Computed values

HSE06 gives Cd on Ga's site next to interstitial H in zinc-blende GaP [F-43m] (charge -1, spin 1/2, about C3v symmetry, nucleus: P with 1 H at 1.51 Å, 3 Ga at 2.35 to 2.36 Å and 1 Cd at 2.68 Å, 1.51 Å from the atom with the most spin) (remark: this charge is never the stable one; the isotropic part lacks core polarization) an isotropic ³¹P hyperfine coupling a of -78.2 MHz and an axial ³¹P hyperfine coupling b (A∥ = a + 2b) of 10.8 MHz.
PBEsol on HSE06 geometries predicts that the (Mg<sub>In</sub>–P<sub>In</sub>) defect complex in InP (charge 0, spin 1/2, about C1 symmetry, nucleus: P with 3 P at 2.23 to 2.27 Å, part of the defect, 2.64 Å from the atom with the most spin) (remark: the isotropic part lacks core polarization; in a test radical the isotropic part was over 25% off the all-electron value) has an isotropic ³¹P hyperfine coupling a of 1990 MHz and an axial ³¹P hyperfine coupling b (A∥ = a + 2b) of 27.9 MHz.